Simulation summary

According to HSE06, monoclinic SrNb6O16 in #8 has a total magnetic moment per atom of 0.00 μB/atom.

According to Boltzmann equation in r2SCAN+U, orthorhombic LaMoO3 in #62 (temperature: 300, grain: 50) has an average frequency-normalised phonon broadening at 300 K from r2SCAN+U Boltzmann transport calculations of 2.20 % and a wave-like tunneling fraction of the lattice thermal conductivity at 300 K from the Boltzmann transport equation with r2SCAN+U of 7.00 %.

At the the bands' velocities (r2SCAN, with PBEsol's spin-orbit correction) level, hexagonal ScHf3 in #194 shows a bare plasma frequency from the r2SCAN functional, after any correction for spin-orbit effects of 3.07 eV.

At the r2SCAN level, the (100) facet of C1b MnAuSn shows a surface energy of 1.04 J/m^2.

According to r2SCAN, the (10-12) surface of V4SiC3 in P63/mmc has a WF of 3.89 eV.

According to r2SCAN with the coupling to phonons, monoclinic Dy2RhGa3 in #8 has a r2SCAN electronic specific heat coefficient γ, including any spin-orbit correction of 12.40 mJ/(mol K²).

According to HSE06, orthorhombic CaPtO3 in #63 has a 300 K lattice thermal conductivity (LTC) along a from the Peierls–Boltzmann equation using HSE06 of 47.44 W/(m K), a HSE06-BTE κl ∥ b at 300 K of 11.50 W/(m K), a HSE06 κph(300 K) along the crystallographic c axis from the Peierls–Boltzmann equation of 22.58 W/(m K), a thermal-conductivity-weighted median phonon mean free path at 300 K from HSE06 BTE calculations of 47.7 nm, an isotopically pure mean κL at 300 K (HSE06, BTE) of 27.58 W/(m K) and a 4ph share of the total scattering rate of heat-carrying phonons at 300 K (HSE06 phonon BTE) of 4.9 %.

At the r2SCANh level, wolframite indium tantalate shows a total magnetic moment per atom of 0.00 μB/atom.